Computed values

Experiment gives undoped Zr3N4 (cubic (c-Zr3N4), I-43d) a band gap of 1.6 eV.
Task: estimate the HSE06 result for Pt substituting for Zr in c-Zr3N4 in I-43d (1 in 12).
Answer: theoretical width of the largest electronic gap close to EF 1.279 eV and theoretical E_LUMO − E_HOMO 1.279 eV

Q: What does r2SCAN give for monoclinic ScCu9Ga2 in C2/m?
A: The a-axis length is 8.403 angstrom, the unit-cell parameter b is 4.852 angstrom and the c-axis length is 8.310 angstrom.

Q: What does r²SCAN+SOC give for the point defect Ag_As^0 (4-fold site) in tetragonal Ba2Ag4BiAs3 in P-4m2 (30-atom supercell, referenced to the pure elements) (remark: doubtful: it includes the strain energy of another functional's geometry)?
A: The E_form is 0.17 eV.

Q: What does r2SCAN give for the point defect Ti_V in hexagonal Na2NbVS4 in P-6m2 (1 out of 4)?
A: The a-axis length is 3.390 angstrom, the c-axis length is 14.01 angstrom, the avg. dopant–NN distance (6 neighbors) is 2.456 angstrom and the volume change per atom is 1.504 %.

Q: What does r2SCAN give for PdAu8Zn6 in R-3?
A: The atomic volume is 17.1 A^3/atom.

Q: What does HSE06 give for the (010) surface of Sc3TaNb2C6 in C2/m (9.5 Å film)?
A: The near-Fermi-level density of states (DOS, window half-width ≈ 0.2 eV) is 0.104 states/eV per atom.

Q: What does LDA give for PuH2 in Fm-3m (remark: not the ground state)?
A: The near-Fermi-level density of states (DOS, window half-width ≈ 0.4 eV) is 1.926 states/eV per atom, the spin polarization around the Fermi energy is 84.17 % and the largest on-site spin moment is 5.031 μ_B.

Q: What does PET-OMat-S+D3(BJ) (machine-learned potential) give for the point defect Se_i^0 in monoclinic PbCd3Se2Te2 in Pm (32-atom supercell, referenced to the pure elements)?
A: The E_form is 0.68 eV.

Task: estimate the HSE06 result for the point defect V_Zn^0 (site 3 of 4) in monoclinic Hg2Zn4SeTe5 in Cm (36-atom supercell, referenced to the pure elements) (remark: doubtful: it includes the strain energy of another functional's geometry).
Answer: E_form 3.21 eV

Q: What does PET-OMat-S (machine-learned potential) give for the (100) surface of YGe3 in Cmcm (6.0 Å film)?
A: The surface formation energy is 1.05 J/m2.

Q: What does PBEsol+DMFT give for Hf substituting for Lu in Lu2MnSe4 in I41/amd (1 in 8)?
A: The largest screened d-shell local moment in the paramagnetic phase is 4.781 μ_B and the max. instantaneous d moment is 4.805 μ_B.

Task: estimate the PET-OMat-S (machine-learned potential) result for monoclinic ordered Ga0.4Al0.1In0.5P0.4Sb0.6 in Cm.
Answer: bulk modulus B 48 GPa

Q: What does PBEsol give for Sb substituting for Mo (site 1 of 2) in BaMo6Te6 in P-6 (1 in 12) (remark: doubtful: the moment doesn't fit the electron count, so bands are partly filled on this k-mesh)?
A: The net magnetic moment of the simulation cell (spin only) is 0.847 μ_B and the largest on-site spin moment is 0.106 μ_B.

Q: What does r2SCAN give for In substituting for Fe in FeGe2 in I4/mcm (1 in 8)?
A: The a-axis length is 6.032 angstrom, the c-axis length is 5.046 angstrom, the avg. dopant–NN distance (10 neighbors) is 2.761 angstrom and the volume change per atom is 6.611 %.

Q: What does PBEsol give for the monoclinic Co4Ni (100) surface in C2/m (film 7.1 angstroms in thickness)?
A: The surface formation energy is 2.83 J/m2.

Q: What does r2SCAN give for the rhombohedral LaFeSi2 (11-20) surface in R-3m (film 5.9 angstroms in thickness) (remark: doubtful)?
A: The electron work function is 3.73 eV.

Task: estimate the PBEsol+SOC result for trigonal NiTcBr6 in P-31m (remark: doubtful: the run may have ended in a false, metastable or unconverged electronic or spin state).
Answer: largest on-site spin moment 1.261 μ_B

Q: What does BLYP give for B2 TiRu in Pm-3m?
A: The near-Fermi-level density of states (DOS, window half-width ≈ 0.2 eV) is 0.295 states/eV per atom and the mean magnitude of the group velocity on the Fermi surface is 6.555 10⁵ m/s.

Task: estimate the HSE06 result for a neutral Pd vacancy (site 2 of 2) in Pd2SeS3 in Pc (24-atom cell).
Answer: theoretical width of the largest electronic gap close to EF 0.599 eV and theoretical E_LUMO − E_HOMO 0.000 eV

Q: What does r2SCAN give for the (100) surface of ZrNi2Al5 in I4/mmm (4.0 Å film)?
A: The near-Fermi-level density of states (DOS, window half-width ≈ 0.2 eV) is 0.793 states/eV per atom.

Task: estimate the r²SCAN+SOC result for the monoclinic Cu2I3 (010) surface in Cc (film 18.4 angstroms in thickness).
Answer: near-Fermi-level density of states (DOS, window half-width ≈ 0.2 eV) 0.825 states/eV per atom

Task: estimate the HSE06 result for BaRhPtIn2 in P4/nmm (remark: doubtful: it includes the strain energy of another functional's geometry).
Answer: E_form -0.70 eV/atom

Q: What does vdW-DF3-opt2 give for Br substituting for I (5-fold site) in Cs3LaI6 in P42/m (1 in 24)?
A: The theoretical width of the largest electronic gap close to EF is 3.401 eV and the theoretical E_LUMO − E_HOMO is 3.401 eV.

Task: estimate the HSE06 result for the (100) surface of CaAuAl in P4/nmm (15.0 Å film) (remark: doubtful: it includes the strain energy of another functional's geometry).
Answer: surface formation energy 0.97 J/m2

Task: estimate the N12 result for orthorhombic Ag2GeS2Se in Cmc2_1 (remark: doubtful: it includes the strain energy of another functional's geometry).
Answer: E_form -0.18 eV/atom

Task: estimate the DD-PBE0 result for the point defect V_O^0 (5-fold site) in cubic LiBa4Ta3O12 in Im-3m (40-site supercell) (remark: doubtful: the moment doesn't fit the electron count, so bands are partly filled on this k-mesh).
Answer: theoretical width of the largest electronic gap close to EF 2.957 eV, theoretical E_LUMO − E_HOMO 0.000 eV, net magnetic moment of the simulation cell (spin only) 1 μ_B and largest on-site spin moment 0.156 μ_B

Q: What does r²SCAN+rVV10 give for the point defect Ni_Sn^0 in cubic ScPtNiSn in F-43m (32-atom supercell, referenced to the pure elements) (remark: doubtful: it includes the strain energy of another functional's geometry)?
A: The E_form is 1.36 eV.

Task: estimate the HSE06 result for the tetragonal Pd4Bi3 (101) surface in I4/mmm (film 3.5 angstroms in thickness).
Answer: theoretical Eg 0.00 eV

Q: What does rVV10 give for trigonal SiBi4Te7 in P-3m1?
A: The theoretical width of the largest electronic gap close to EF is 0.384 eV and the theoretical E_LUMO − E_HOMO is 0.384 eV.

Q: What does r2SCAN give for Cu substituting for Pd (next to 3 Ag, 6 Pd and 5 Sc) in Sc3Pd4Ag in R-3m (1 in 16)?
A: The a-axis length is 4.605 angstrom, the c-axis length is 22.43 angstrom, the avg. dopant–NN distance (14 neighbors) is 2.996 angstrom and the volume change per atom is -0.418 %.

Task: estimate the r2SCAN result for rhombohedral Pd3Au2In2Sn in R3m (remark: doubtful: it includes the strain energy of another functional's geometry).
Answer: E_form -0.29 eV/atom

Task: estimate the r2SCAN result for the point defect Co_Pd (4-fold site) in trigonal Pd2Si in P31m (1 out of 18).
Answer: ΔE_sub 0.94 eV